{"compound": "PtPd2NiGe4", "space_group": "#6", "method": "AM05", "remark": "doubtful: it includes the strain energy of another functional's geometry", "heat of formation [eV per atom]": -0.5}